We ran PET-MAD-S 1.6 (machine-learned potential) on neutral interstitial C (C(i)) in Ir (27-atom supercell, referenced to the pure elements) and found that its energy of formation is 2.5 eV. We ran PBEsol on the (11-20) surface of CrNaSe2 [R-3m] (5.6 Å thick layer) and found that its maximum local spin moment is 2.874 μ_B. We ran PBEsol on Cl substituting for O (next to 3 Al and 1 Ga) in monoclinic GaAlO3 [C2/m] (16.7% Cl) and found that its ⟨d_NN⟩ (dopant site, 4-fold coordination) is 2.775 Å and its ΔV_atom/V_atom is 65.66 %. We ran PBEsol on the (001) surface of Ni2GeSi [P21] (9.2 Å film) and found that its E_surf is 1.0 J/m2. When NaLiNb2O6 [R3] is calculated with PBEsol, the atomic volume is 11 Å³/atom. We ran PBEsol on Ta2O5 [Cmmm] and found that its lattice constant a is 3.846 Å, its unit-cell parameter b is 13.02 Å and its cell parameter along the c axis is 3.865 Å. We ran PBE on a neutral Sc-on-Hf antisite defect (Sc(Hf)) (site 2 of 3) in Al12Hf3Sc [P4mm] (32-atom supercell, referenced to the pure elements) and found that its energy of formation is -0.2 eV. We ran LDA on TaGeSi [Fdd2] and found that its E_f is -0.4 eV/atom. When the (101) surface of MnSi2 [I4/mcm] (9.0 Å thick layer) is calculated with PW91 (remark: doubtful), the electronic density of states near the Fermi level (within about 0.2 eV) is 0.796 states/eV per atom. We ran PBEsol on KRbZrF6 [P-3m1] and found that its E_f is -3.4 eV/atom. We ran PBEsol on Si substituting for Al (Si(Al)) (site 1 of 3) in Al6Ni5Rh [P4/mmm] (16.7% Si doping) and found that its lattice constant a is 2.875 Å, its cell parameter along the c axis is 17.18 Å, its ⟨d_NN⟩ (dopant site, 8-fold coordination) is 2.396 Å and its ΔV_atom/V_atom is -1.239 %. We ran PET-OMAD-S (machine-learned potential) on AlInNSb [R3m] and found that its compression modulus is 70 GPa. We ran AM05 on the (010) surface of alumotantite (TaAlO4) (11.3 Å thick layer) and found that its ionization energy is 6.9 eV. We ran r2SCAN on the (010) surface of TiGe2 [Immm] (5.3 Å thick layer) and found that its electron work function is 4.3 eV. We ran LDA on a neutral Zn-on-In antisite defect (Zn(In)) (5-fold site) in In2Zn2CdO6 [R3m] (44-atom supercell, referenced to the pure elements) (remark: doubtful: it includes the strain energy of another functional's geometry) and found that its energy of formation is 1.5 eV. We ran r2SCAN on a 2D sheet of ordered W0.5Mo0.5Te2 [Pmmn] (2 monolayers) and found that its electron affinity χ is 3.8 eV. When the (100) surface of BiIn [P4/nmm] (12.2 Å thick layer) is calculated with PBEsol, the electron work function is 4.0 eV. We ran PBE on the (001) surface of rock-salt NbC [Fm-3m] (17.9 Å thick layer) and found that its mean nearest-neighbour (NN) spacing is 2.202 Å, its film thickness t from the outermost nuclear positions is 15.81 Å and its separation of the closest pair of atoms is 2.094 Å. We ran SevenNet-l3i5 (machine-learned potential) on O substituting for N (O(N)) in TiN (substitution level 1/16) and found that its substitution energy is -1.3 eV. We ran PBEsol on the (110) surface of W2CoNi [Pmmm] (8.6 Å film) and found that its mean nearest-neighbour (NN) spacing is 2.531 Å, its film thickness t from the outermost nuclear positions is 6.392 Å and its separation of the closest pair of atoms is 2.501 Å. We ran PBEsol on the (100) surface of ordered Si1.5Ge0.5C [Imm2] (4.7 Å thick layer) and found that its electron work function is 5.2 eV. When Mg4PBr5 [P-62m] is calculated with PBE+D3(BJ), the theoretical E_g^dir is 2.194 eV. When Ta3NbN4O4 [P1] is calculated with HSE06@PBE, the theoretical VBM–CBM gap is 3.4 eV. When Ga substituting for Ti in Mg2TiGeO6 [R3] (1 in 4) is calculated with PBEsol, the lattice constant a is 5.017 Å, the cell parameter along the c axis is 13.76 Å, the ⟨d_NN⟩ (dopant site, 6-fold coordination) is 2.001 Å and the ΔV_atom/V_atom is 0.024 %. We ran PBEsol on ordered Sn0.5Ge0.5Te0.75Se0.25 [Cm] (remark: doubtful: the gap is so narrow that the bands may be inverted) and found that its directional harmonic mean hole mass ⟨1/m_h*⟩⁻¹ is 0.080 m_e. When the (11-20) surface of AlCuNi [P3m1] (4.0 Å thick layer) is calculated with PBEsol, the theoretical VBM–CBM gap is 0.0 eV. When Al substituting for Sn (Al(Sn)) (site 2 of 3) in SnMgO2 [Pm] (substitution level 1/6) is calculated with vdW-DF2 (remark: doubtful: the moment doesn't fit the electron count, so bands are partly filled on this k-mesh), the total spin moment m_s of the cell is 0.627 μ_B and the maximum local spin moment is 0.172 μ_B. We ran PBEsol on the (100) surface of SnSrP [P4/nmm] (4.3 Å thick layer) and found that its E_surf is 0.7 J/m2. When Co2CuS4 [Fd-3m] is calculated with r2SCAN, the E_f is -0.5 eV/atom. We ran PBEsol on the (100) surface of VTiO4 [Cmmm] (6.4 Å thick layer) and found that its maximum local spin moment is 0.948 μ_B. When ordered InSbSe0.5Te2.5 [P1] is calculated with LDA (remark: doubtful), the theoretical VBM–CBM gap is 0.0 eV. When ordered HfGe0.5Si0.5O4 [C2/m] is calculated with LDA, the E_f is -3.1 eV/atom.